DFT results

HSE06+SOC run on TiGe2O6 (C2/c), electrons finished: Seebeck coefficient at 600 K (doping 1e+18 per cm³) = -743 μV/K, Seebeck coefficient at 600 K (doping 1e+19 per cm³) = -545 μV/K, Seebeck coefficient at 600 K (doping 1e+20 per cm³) = -348 μV/K, Seebeck coefficient at 600 K (doping 1e+21 per cm³) = -167 μV/K
HSE06+SOC run on niobium trisulfide-I finished: undoped Seebeck coefficient (best conducting, 600 K) = -979 μV/K, undoped Seebeck coefficient (best conducting, 900 K) = -707 μV/K, undoped Seebeck coefficient (second, 600 K) = -422 μV/K, undoped Seebeck coefficient (second, 900 K) = -295 μV/K, undoped Seebeck coefficient (third, 600 K) = 644 μV/K, undoped Seebeck coefficient (third, 900 K) = 493 μV/K